Calculated properties

With r2SCAN+rVV10, we obtain for P63mc InN(10-10) on Pm-3m SrTiO3(100) (remark: this method missed its lab check) a valence offset (film less substrate) of 0.43 eV and a conduction offset (film less substrate) of -1.76 eV.

With r2SCAN+rVV10 with HSE06 band edges, we obtain for Pnma MoO3(100) on C2/m As2Te3(001) a valence offset (film less substrate) of -3.27 eV and a conduction offset (film less substrate) of -0.73 eV.

With r2SCAN+rVV10 with HSE06 band edges, we obtain for As2Se3 (010) on Sr2GeSe4 (100) a valence offset (film less substrate) of -0.21 eV and a conduction offset (film less substrate) of -0.87 eV.

Calculations on P-4m2 AlInAs2(100) [zincblende (110)] on P63/mmc AgCoO2(10-10) with r2SCAN+rVV10 with HSE06 band edges yield a valence offset (film less substrate) of 1.27 eV and a conduction offset (film less substrate) of -0.13 eV.

With r2SCAN+rVV10, we obtain for ZnSnAs2 (100) on AlInAs2 (001) [zincblende (100)], fit 3 (remark: not checked against measurements) a valence offset (film less substrate) of 0.37 eV and a conduction offset (film less substrate) of -0.48 eV.

Calculations on BaSe (100) on KPrTe2 (10-14) with r2SCAN+rVV10 with HSE06 band edges (remark: 4f levels left out) yield a valence offset (film less substrate) of -1.11 eV and a conduction offset (film less substrate) of -0.05 eV.

With HSE, we obtain for I-42d ZnSnAs2(110) on F-43m CdSe(110) (remark: not checked against measurements) a valence offset (film less substrate) of 0.91 eV and a conduction offset (film less substrate) of 0.18 eV.

With r2SCAN+rVV10 with HSE06 band edges, we obtain for F-43m TmNiSb(110) on P63/mmc BN(0001) (remark: 4f levels left out) a valence offset (film less substrate) of 3.59 eV and a conduction offset (film less substrate) of -1.54 eV.